Simulation summary

Y on Si's site in a stack of amorphous SiO2 between Mo(110) electrodes with 1.8 more O per nm², 3.9 Å from the electrode's outer plane at interface 1, in the amorphous SiO2, at a site bonded to 4 O, 8.9×10¹³ per cm² | LAK (remark: one site in one model; the defect moves or rebonds away from this site; includes a wider rearrangement of the stack; only its sign was checked against measurements) | ΔΦ_e, positive for increasing effective work function 0.45 eV
Al on Hf's site in a stack of monoclinic HfO2(010) between W(110) electrodes, 3.0 Å from the electrode's outer plane at interface 1, at a site bonded to 5 O, 9.4×10¹³ per cm² | DFT (PBEsol) (remark: one site in one model; only its sign was checked against measurements) | ΔΦ_e, positive for increasing effective work function 0.05 eV
nitrogen on oxygen's site in a stack of monoclinic HfO2(001) sandwiched between Ti3AlC(001) electrodes, 1.7 Å from the electrode's outer plane at interface 1, at a site bonded to 2 Hf + 1 Ti, 7.5×10¹³ per cm² | DFT (r2SCAN) (remark: one site in one model; the defect moves or rebonds away from this site; only its sign was checked against measurements) | ΔΦ_e, positive for increasing effective work function 0.12 eV
N vacancy in a TiN(001)-electrode stack of amorphous SiO2 holding 1.7 more O per nm², 4.2 Å inside the electrode from interface 1, at a site bonded to 6 Ti, 8.6×10¹³ per cm² | hybrid DFT (HSE06) (remark: one site in one model; only its sign was checked against measurements) | ΔΦ_e, positive for increasing effective work function 0.00 eV
substitutional La at the Ta site in an amorphous Al2O3 stack between TaN(001) electrodes with 4.8 extra O/nm², 0.8 Å from the electrode's outer plane at interface 1, at a site bonded to 5 N + 1 O, 8.0×10¹³ per cm² | hybrid DFT (HSE06) (remark: one site in one model; includes a wider rearrangement of the stack; only its sign was checked against measurements) | ΔΦ_e, positive for increasing effective work function -0.14 eV
an O vacancy in a stack of orthorhombic Hf0.5Zr0.5O2 between TiN(111) electrodes, 1.1 Å from the electrode's outer plane at interface 1, at a site bonded to 3 Ti + 1 Zr, 6.3×10¹³ per cm² | hybrid DFT (HSE06) (remark: one site in one model; the oxide holds a little charge at the Fermi level; run without spin; only its sign was checked against measurements) | ΔΦ_e, positive for increasing effective work function -0.03 eV
substitutional Si at the Hf site in an amorphous HfO2 stack between TiN(001) electrodes with 5.2 extra O/nm², 3.1 Å from the electrode's outer plane at interface 1, in the amorphous HfO2, at a site bonded to 1 N + 7 O, 8.6×10¹³ per cm² | hybrid DFT (HSE06) (remark: one site in one model; the defect moves or rebonds away from this site; only its sign was checked against measurements) | ΔΦ_e, positive for increasing effective work function -0.18 eV
hydrogen on oxygen's site in a stack of monoclinic HfO2(001) sandwiched between TaC(001) electrodes, 1.9 Å from the electrode's outer plane at interface 1, at a site bonded to 2 Hf + 1 Ta, 7.5×10¹³ per cm² | DFT (r2SCAN) (remark: one site in one model; includes another atom's leaving its site; includes a wider rearrangement of the stack; only its sign was checked against measurements) | ΔΦ_e, positive for increasing effective work function -0.01 eV
Al on Zr's site in a stack of monoclinic ZrO2(010) between TiN(001) electrodes with 5.5 more O per nm², 3.4 Å from the electrode's outer plane at interface 1, in the monoclinic ZrO2, at a site bonded to 7 O, 9.2×10¹³ per cm² | LAK (remark: one site in one model; the defect moves or rebonds away from this site; includes a wider rearrangement of the stack; only its sign was checked against measurements) | ΔΦ_e, positive for increasing effective work function 0.04 eV
interstitial N in a stack of amorphous HfO2 between Ru(0001) electrodes, 1.0 Å from the electrode's outer plane at interface 1, 10.5×10¹³ per cm² | DFT (r2SCAN) (remark: one site in one model; only its sign was checked against measurements) | ΔΦ_e, positive for increasing effective work function 0.05 eV
interstitial O in a stack of monoclinic HfO2(010) between Mo(110) electrodes with 5.6 more O per nm², 1.5 Å from the electrode's outer plane at interface 2, 9.4×10¹³ per cm² | DFT (r2SCAN) (remark: one site in one model; only its sign was checked against measurements) | ΔΦ_e, positive for increasing effective work function 0.02 eV
O vacancy in a TiN(001)/amorphous Al2O3/TiN(001) stack, 2.0 Å from the electrode's outer plane at interface 2, at a site bonded to 2 Al + 1 Ti, 8.6×10¹³ per cm² | DFT (PBEsol) (remark: one site in one model; only its sign was checked against measurements) | ΔΦ_e, positive for increasing effective work function 0.01 eV